1. Ag2Zn0.5Fe0.5SiS4 [Pc], random alloy: r²SCAN mean nearest neighbour distances (Zn–S) 2.34 Å, mean nearest neighbour distances (Fe–S) 2.33 Å
2. W(S$_{1-x}$Te$_{x}$)$_{2}$ (x = 0.3635) [R3m], statistically disordered mixed crystal: r2SCAN+rVV10 mean nearest neighbour distances (W–S) 2.41 Å, mean nearest neighbour distances (W–Te) 2.72 Å
3. MnIr$_{1-x}$Ga$_{x}$ (x = 0.75) [P4/mmm], statistically disordered mixed crystal: r²SCAN mean nearest neighbour distances (Mn–Ir) 2.70 Å, mean nearest neighbour distances (Mn–Ga) 2.70 Å, mean nearest neighbour distances (Ir–Ir) 2.82 Å, mean nearest neighbour distances (Ir–Ga) 2.73 Å, mean nearest neighbour distances (Ga–Ga) 2.83 Å
4. Sc$_{x}$In$_{1-x}$NbO$_{4}$ (x = 0.35) [P2/c], statistically disordered mixed crystal: r²SCAN mean nearest neighbour distances (Sc–O) 2.13 Å, mean nearest neighbour distances (In–O) 2.17 Å
5. (Fe$_{x}$Ti$_{1-x}$)$_{2}$O$_{3}$ (x = 0.25) [R-3c], statistically disordered mixed crystal: r2SCAN+U mean nearest neighbour distances (Fe–O) 2.15 Å, mean nearest neighbour distances (Ti–O) 2.04 Å
6. (Sb$_{x}$Y$_{1-x}$)$_{2}$S$_{3}$ (x = 0.875) [Pnma], statistically disordered mixed crystal: r2SCAN+rVV10 mean nearest neighbour distances (Sb–S) 2.66 Å, mean nearest neighbour distances (Y–S) 2.80 Å
7. NiPt$_{1-x}$Fe$_{x}$ (x = 0.25) [P4/mmm], statistically disordered mixed crystal: r²SCAN mean nearest neighbour distances (Ni–Pt) 2.61 Å, mean nearest neighbour distances (Ni–Fe) 2.57 Å, mean nearest neighbour distances (Pt–Pt) 2.70 Å, mean nearest neighbour distances (Pt–Fe) 2.60 Å, mean nearest neighbour distances (Fe–Fe) 2.68 Å
8. Cd$_{x}$Rh$_{1-x}$Se (x = 0.875) [P6$_{3}$mc], statistically disordered mixed crystal: r2SCAN+rVV10 mean nearest neighbour distances (Cd–Se) 2.64 Å, mean nearest neighbour distances (Rh–Se) 2.47 Å